First-principles data

At the r2SCAN on HSE06 geometries level, an Al-on-Ge substitution paired with a N-on-O substitution in hexagonal GeO2 (charge +1, spin 1/2, about C1 symmetry, nucleus: O with 1 N at 1.33 Å and 1 Ge at 1.88 Å, part of the defect, 1.33 Å from the atom with the most spin) shows a ¹⁷O NQCC of -12.5 MHz and a net unpaired spin inside the atomic Voronoi polyhedron of 0.285 electrons.

According to r2SCAN on HSE06 geometries, a F-on-O substitution paired with a La-on-Zr substitution in ordered Hf0.5Zr0.5O2 (space group Pc) (polar orthorhombic phase, Hf and Zr in alternate (001) planes, charge +1, spin 1/2, on the O site with 2 Hf and 1 Zr at a mean 2.11 Å, about C1 symmetry, nucleus: O with 1 O at 2.07 Å, 2 Hf at 2.20 to 2.33 Å and 2 Zr at 2.21 to 2.26 Å, 2.07 Å from the atom with the most spin) (remark: a lower, rearranged state exists) has a ¹⁷O NQCC of -5.95 MHz and a net unpaired spin inside the atomic Voronoi polyhedron of 0.383 electrons.